Q: What does PBEsol on r²SCAN geometries give for an interstitial K atom in a-SiO2 with an OH:Si ratio of 1:6 (defect charge +1, ensemble average over cells) (remark: not checked against measurements; the glass is a bond-switching model)?
A: The migration barrier over 10 Å from the lowest-energy site is 0.78 eV.

Task: estimate the HSE06-D3(BJ)//r²SCAN+rVV10 result for the reaction N-H* + Ru(EtCp)(NC4H4) → N-Ru(NC4H4)* + EtCpH (Ru(EtCp)(NC4H4) = (ethylcyclopentadienyl)(pyrrolyl)ruthenium) on AlN(0001), with NH2 on three in four of the top Al atoms and NH3 on the rest (1.00 nm² cell) (remark: r2SCAN+rVV10 missed its lab check on barriers; a higher saddle may lie on the way; a lower path may exist; crowded by its periodic images; the polar slab has an unscreened field).
Answer: activation barrier from the adsorbed state 2.77 eV and TS energy relative to separated reactants 1.92 eV